Within r²SCAN+rVV10, orthorhombic Cs2Pd3Se4 [Fmmm] is found to have a theoretical density of 5.89 g/cm^3, a decomposition energy (negative if stable) of -77 meV per atom and a cohesive energy of 3.71 eV atom⁻¹.
monoclinic MoSe2O7 [C2] was studied in r²SCAN+rVV10, where its theoretical density equals 4.09 g/cm^3 and its cohesive energy equals 4.36 eV atom⁻¹.
orthorhombic Tm3ScTe6 [Fdd2] was studied in r²SCAN, where its theoretical density equals 6.66 g/cm^3 and its decomposition energy (negative if stable) equals 8 meV per atom.
Within r²SCAN, trigonal LaNi5H6 [P3m1] is found to have a theoretical density of 7.04 g/cm^3, a decomposition energy (negative if stable) of 110 meV per atom, a cohesive energy of 3.67 eV atom⁻¹ and a density of states at the Fermi level of 0.37 per eV per atom. As measured, LaNi5H6 (phase not stated) has a density of 6.43 g/cm³.
Within r²SCAN+rVV10, cubic LaRhBi [F-43m] is found to have a theoretical density of 9.42 g/cm^3, a cohesive energy of 5.01 eV atom⁻¹ and a density of states at the Fermi level of 1.847 per eV per atom.
In2ZrCl6 [Fm-3m] was studied in r²SCAN+rVV10, where its theoretical density equals 3.63 g/cm^3, its decomposition energy (negative if stable) equals -43 meV per atom and its cohesive energy equals 3.82 eV atom⁻¹.
hexagonal ordered Ta0.5Nb0.5S2 [P-6m2] was studied in r²SCAN+rVV10, where its theoretical density equals 5.70 g/cm^3 and its density of states at the Fermi level equals 0.50 per eV per atom.
orthorhombic CaRhP [Pnma] was studied in r²SCAN, where its theoretical density equals 5.49 g/cm^3, its decomposition energy (negative if stable) equals 103 meV per atom, its cohesive energy equals 4.69 eV atom⁻¹ and its density of states at the Fermi level equals 0.46 per eV per atom.
Within r²SCAN+rVV10, cubic La3MgS4 [Pm-3m] is found to have a theoretical density of 4.84 g/cm^3, a decomposition energy (negative if stable) of 154 meV per atom, a cohesive energy of 5.47 eV atom⁻¹ and a density of states at the Fermi level of 0.43 per eV per atom.
orthorhombic LiCa2Ag2 [Immm] was studied in PBEsol, where its theoretical density equals 4.19 g/cm^3 and its density of states at the Fermi level equals 0.51 per eV per atom.
Within r²SCAN, tetragonal Cs2CaSnS4 [I-42m] is found to have a theoretical density of 3.60 g/cm^3, a decomposition energy (negative if stable) of 99 meV per atom and a cohesive energy of 3.69 eV atom⁻¹.
Within r²SCAN, YbPdIn2 [Cmcm] is found to have a theoretical density of 9.48 g/cm^3, a decomposition energy (negative if stable) of -38 meV per atom, a cohesive energy of 3.46 eV atom⁻¹ and a density of states at the Fermi level of 0.72 per eV per atom.
Within r²SCAN, monoclinic HB4O5F3 [P21] is found to have a theoretical density of 2.67 g/cm^3, a decomposition energy (negative if stable) of 22 meV per atom and a cohesive energy of 5.90 eV atom⁻¹.
KAuI2 [C2/m] was studied in r²SCAN+rVV10, where its theoretical density equals 5.02 g/cm^3, its decomposition energy (negative if stable) equals 110 meV per atom and its cohesive energy equals 2.68 eV atom⁻¹.
orthorhombic BaZn2O3 [Cmc21] was studied in r²SCAN, where its theoretical density equals 5.87 g/cm^3, its decomposition energy (negative if stable) equals 8 meV per atom and its cohesive energy equals 4.30 eV atom⁻¹.
rhombohedral Li2BaCd2Ge2 [R-3m] was studied in r²SCAN+rVV10, where its theoretical density equals 5.52 g/cm^3, its decomposition energy (negative if stable) equals 27 meV per atom, its cohesive energy equals 2.74 eV atom⁻¹ and its density of states at the Fermi level equals 0.13 per eV per atom.
Within r²SCAN+rVV10, CuAlI2Cl4 [I-42m] is found to have a theoretical density of 3.13 g/cm^3, a decomposition energy (negative if stable) of 127 meV per atom, a cohesive energy of 2.99 eV atom⁻¹ and a density of states at the Fermi level of 0.76 per eV per atom.
Within LDA, tetragonal KAlSiS4 [I-4] is found to have a theoretical density of 2.28 g/cm^3.
cubic Ca3Ir4Al4 [I-43m] was studied in r²SCAN, where its theoretical density equals 7.51 g/cm^3, its decomposition energy (negative if stable) equals 69 meV per atom, its cohesive energy equals 5.20 eV atom⁻¹ and its density of states at the Fermi level equals 0.37 per eV per atom.
rhombohedral Hg3SbO2F6 [R-3m] was studied in r²SCAN+rVV10, where its theoretical density equals 7.60 g/cm^3, its decomposition energy (negative if stable) equals 95 meV per atom, its cohesive energy equals 2.93 eV atom⁻¹ and its density of states at the Fermi level equals 0.10 per eV per atom.
hexagonal Sc2O2S [P63/mmc] was studied in r²SCAN, where its theoretical density equals 3.78 g/cm^3, its decomposition energy (negative if stable) equals -34 meV per atom and its cohesive energy equals 6.68 eV atom⁻¹.
rhombohedral Ca2MgWO6 [R-3] was studied in r²SCAN, where its theoretical density equals 5.49 g/cm^3, its decomposition energy (negative if stable) equals 23 meV per atom and its cohesive energy equals 6.08 eV atom⁻¹.
Li3Cu2TaO6 [C2/c] was studied in r²SCAN, where its theoretical density equals 6.17 g/cm^3, its decomposition energy (negative if stable) equals 77 meV per atom and its cohesive energy equals 5.10 eV atom⁻¹.
antiperovskite Co3PdN was studied in r²SCAN, where its theoretical density equals 9.06 g/cm^3, its decomposition energy (negative if stable) equals -8 meV per atom, its cohesive energy equals 4.63 eV atom⁻¹ and its density of states at the Fermi level equals 0.77 per eV per atom.